| Formula | System | Functional | Remark | log10 of the first-order pre-exponential factor for reaction of the adsorbed species in s⁻¹ at 250 °C | lg(k/s⁻¹) for the reaction starting from the adsorbed state, 250 °C |
|---|---|---|---|---|---|
| a-HfO<sub>2</sub> (6.7 OH/nm²) | reaction O-[C3H7Cl2Si]* + HfCl4 → O-HfCl3* + [C3H7Cl2Si]Cl* at a full inhibitor layer of trichloro(propyl)silane (bound by Si(nPr)Cl3 + H* → SiC3H7Cl2* + HCl; 2.5 per nm²), less one molecule per cell,, 1.19 nm² cell, gas at 10 Pa | transition-state theory on r2SCAN+rVV10 | not checked against measurements; an unconfirmed saddle; one patch of a glass that a learned potential made; with estimated vibrations | 13.1 | -1.2 |
| clean TiN(100) | reaction [C2H5O]* + Mo(cht)(CO)3 → [C2H5O]Mo(cht)(CO)2* + CO (Mo(cht)(CO)3 = tricarbonyl(cycloheptatriene)molybdenum) at a full inhibitor layer of ethanol (bound by EtOH → C2H5O* + ½ H2; 6.7 per nm²), 1.78 nm² cell, gas at 10 Pa | transition-state theory on r2SCAN+rVV10 | not checked against measurements; from a constrained structure, not a true saddle; its electronic state is in doubt; with estimated vibrations | 10.8 | -33.2 |
| Cu (111), bare | reaction HfCl4 → HfCl3* + Cl* at a full inhibitor layer of phenylphosphonic acid (bound by PhPO3H2 → PC6H6O3* + ½ H2; 4.7 per nm²), less one molecule per cell,, 1.48 nm² cell, gas at 10 Pa | transition-state theory on r2SCAN+rVV10 | not checked against measurements; from a constrained structure, not a true saddle; the inhibitors move aside, over an unknown barrier; the rate leaves out the wait in a deeper state, so may be far too fast; the top may be a constrained point on the way into the layer; with estimated vibrations | 12.1 | 8.7 |
| Ru(0001)-(2×2)-O (0.25 ML, hcp sites) | reaction [C6H5N]* + Hf(NMe2)4 → NMe2* + [C6H5N]Hf(NMe2)3 (Hf(NMe2)4 = tetrakis(dimethylamido)hafnium) at a full inhibitor layer of aniline (bound by aniline → C6H6N* + ½ H2; 4.0 per nm²), less one molecule per cell,, 1.76 nm² cell, gas at 10 Pa | transition-state theory on r2SCAN+rVV10 | not checked against measurements; the top may be a constrained point on the way into the layer; with estimated vibrations | 9.7 | -11.9 |